Simulation summary

Task: estimate the DFT (r2SCAN) result for layered hexagonal Al$_{0.75}$Sc$_{0.25}$N alloyed with Y (16.7% of the cation sublattice), flat layers imposed (clamped to the wurtzite phase's (0001) plane at -2% biaxial strain, one quasi-random Al28Sc12Y8N48 cell) (remark: not checked against measurements).
Answer: energy relative to the wurtzite film 367.4 meV per formula unit

Q: What does DFT-PBEsol give for layered hexagonal GaN alloyed with Sc (25% of the cation sublattice), flat layers imposed (clamped to the wurtzite phase's (0001) plane at +2% biaxial strain, one quasi-random Ga36Sc12N48 cell) (remark: not checked against measurements)?
A: The energy relative to the wurtzite film is 262.9 meV per formula unit.

Q: What does DFT (r2SCAN) give for layered hexagonal (held flat) ZnO with Mg on 33.3% of the cation sites (clamped to the wurtzite phase's (0001) plane at +1% biaxial strain, one quasi-random Zn32Mg16O48 cell) (remark: not checked against measurements)?
A: The energy relative to the wurtzite film is 151.7 meV per formula unit.

Task: estimate the DFT (LDA) result for layered hexagonal (held flat) AlN with In on 16.7% of the cation sites (clamped to the wurtzite phase's (0001) plane at 0% biaxial strain, one quasi-random Al40In8N48 cell) (remark: not checked against measurements).
Answer: energy relative to the wurtzite film 489.6 meV per formula unit

Q: What does DFT (LDA) give for layered hexagonal AlN alloyed with Sc (16.7% of the cation sublattice), flat layers imposed (clamped to the wurtzite phase's (0001) plane at 0% biaxial strain, one quasi-random Al40Sc8N48 cell) (remark: not checked against measurements)?
A: The energy relative to the wurtzite film is 289.0 meV per formula unit.

Q: What does HSE06 on r2SCAN+rVV10 geometries give for layered hexagonal AlN alloyed with In (33.3% of the cation sublattice), flat layers imposed (clamped to the wurtzite phase's (0001) plane at 0% biaxial strain, one quasi-random Al32In16N48 cell) (remark: not checked against measurements)?
A: The energy relative to the wurtzite film is 517.5 meV per formula unit.

Q: What does DFT (r2SCAN) give for layered hexagonal Al$_{0.67}$Sc$_{0.33}$N alloyed with Ga (16.7% of the cation sublattice), flat layers imposed (clamped to the wurtzite phase's (0001) plane at +1% biaxial strain, one quasi-random Al24Sc16Ga8N48 cell) (remark: not checked against measurements)?
A: The energy relative to the wurtzite film is 217.1 meV per formula unit.

Task: estimate the DFT-PBEsol result for layered hexagonal Al$_{0.67}$Sc$_{0.33}$N alloyed with Y (8.33% of the cation sublattice), flat layers imposed (clamped to the wurtzite phase's (0001) plane at +2% biaxial strain, one quasi-random Al28Sc16Y4N48 cell) (remark: not checked against measurements).
Answer: energy relative to the wurtzite film 81.9 meV per formula unit

Q: What does HSE06 on r2SCAN+rVV10 geometries give for layered hexagonal AlN alloyed with Y (16.7% of the cation sublattice), flat layers imposed (clamped to the wurtzite phase's (0001) plane at -2% biaxial strain, one quasi-random Al40Y8N48 cell) (remark: not checked against measurements)?
A: The energy relative to the wurtzite film is 524.5 meV per formula unit.

Task: estimate the RPA@r2SCAN on r2SCAN+rVV10 geometries result for ZnO in the layered hexagonal phase, with the layers constrained to be flat (clamped to the wurtzite phase's (0001) plane at 0% biaxial strain) (remark: not checked against measurements).
Answer: energy relative to the wurtzite film 278.1 meV per formula unit

Q: What does DFT-PBEsol give for layered hexagonal (held flat) Al0.75Sc0.25N with Y on 8.33% of the cation sites (clamped to the wurtzite phase's (0001) plane at -1% biaxial strain, one quasi-random Al32Sc12Y4N48 cell) (remark: not checked against measurements)?
A: The energy relative to the wurtzite film is 296.4 meV per formula unit.

Q: What does DFT (r2SCAN) give for layered hexagonal (held flat) Al0.67Sc0.33N with B on 8.33% of the cation sites (clamped to the wurtzite phase's (0001) plane at +1% biaxial strain, one quasi-random Al28Sc16B4N48 cell) (remark: not checked against measurements)?
A: The energy relative to the wurtzite film is 171.4 meV per formula unit.